Computed values

a-InGaZnO4 (low density, 5.24 g/cc), O atom (neighbours In at 2.12 Å (which has 6 O), In at 2.14 Å (5 O), In at 2.15 Å (6 O)), no defects, quench #8, broadening = 1 eV, energy calibrated to expt. ZnO peak
functional: r²SCAN with half a core hole
remark: not checked against measurements; a learned potential made the glass
O K-edge XAS peak cross-section (1st of 2 peaks): 0.99 Mb
σ_abs at O K-edge peak 2 of 2: 1.24 Mb